Computed values

Crystal; Space group; System; Theory; Remark; Result
β-Ga2O3; -; chromium at an interstitial site, chemical potentials referenced to the elemental phases; hybrid DFT (HSE06); "a lower state may be missing; a hybrid suits this metal reservoir poorly; not checked against measurements"; defect formation energy at the valence band maximum (q = 0) 4.16 eV
freestanding (11-20)-oriented film of wurtzite ZnO (P63mc, 10 cation layers thick); -; double-sided HF adsorption, 3 per side per 29 Å² cell; LDA on r2SCAN+rVV10 geometries; "not checked against measurements; sensitive to the arrangement of H"; abs(E_vac(top face) − E_vac(bottom face)) 0.00 eV
tricarbonyl(1,3-cyclohexadiene)ruthenium adsorbed on Si(100)-(2×1), with one OH and one H on each dimer, and every OH on the same side of the row; -; molecular adsorbate, areal density 0.85 nm⁻²; ωB97M-V//r2SCAN+rVV10; not checked against measurements; binding energy to the surface (negative if bound) -0.67 eV
gaseous Ni(CO)4; -; name: tetracarbonylnickel; CCSD(T)//ωB97X-D3(BJ); "not checked against measurements; the ion is at best metastable"; "electron affinity (adiabatic) -0.13 eV; negative-ion vertical detachment energy 0.67 eV"
a-In–Ga–Zn–O with cation ratio In:Ga:Zn = 1:3:6; -; "O atom (bonded to 2 Ga and 2 Zn; 3.00 Å from the defect) at an O vacancy holding one H (charge -1; as H on metal; the missing O was bonded to 2 Ga and 2 Zn; nearest metals Ga at 1.8 Å, Ga at 2.2 Å, Zn at 2.4 Å, Zn at 2.6 Å and Zn at 2.9 Å)"; DFT (r2SCAN); "such values missed their lab check; a learned potential made the glass; metals trap two of the electrons, and in HSE06 such forms are almost never as stable as charge +1"; "electric quadrupole coupling constant C_Q of the O-17 nucleus 2.86 MHz; electric field gradient asymmetry parameter 0.83"
Mg2Cu3Si; No. 194; -; PBEsol + Boltzmann transport; the same calculation in r2SCAN missed its lab check; "phonon-limited electrical resistivity along a at 673 K 24.5 micro-ohm cm; c-axis phonon-limited resistivity at 673 K 10.7 micro-ohm cm; direction-averaged phonon-limited resistivity at 673 K 17.2 micro-ohm cm"
O at the Σ11 (113)[1-10] symmetric tilt grain boundary in fcc Ir; -; one solute atom per 0.86 nm²; DFT (r2SCAN); not checked against measurements; E_seg^FS (substitutional site in bulk Ir → as-cleaved surface site, negative = bound) -2.94 eV
a Si dangling bond (backed by three Si) with added F near the interface of SiO2 on Si(001) (model 3); -; 0.9 Å into the Si from interface 2; hybrid DFT (HSE06); one site in one model; "total spin moment in charge state 0 0.00 Bohr magnetons; shortest bond length of the F atom, to Si, charge state 0 1.608 Å; partial charge of the fluorine atom from intrinsic atomic orbitals, charge state 0 -0.53 e"